First-principles data

compound	system	method	remark	Arrhenius activation energy of the reaction from the adsorbed state at 250 °C [eV]	log10 of the first-order rate constant for reaction of the adsorbed species, in s⁻¹, at 250 °C	log10 of the reaction probability at 250 °C
a-SiO2 slab with 4.1 surface OH per nm²	reaction Ru(C6H6)(chd) → Ru(C6H6)* + chd (with further changes of bonds; Ru(C6H6)(chd) = (benzene)(1,3-cyclohexadiene)ruthenium), 1.45 nm² supercell, gas pressure 10 Pa	transition-state theory on optB88-vdW//r2SCAN+rVV10	r2SCAN+rVV10 missed its lab check on sticking probabilities; a lower path may exist; one patch of a glass that a learned potential made; other bonds change too; the products lie above the transition state; the slab has a lower form	1.45	-1.1	-8.0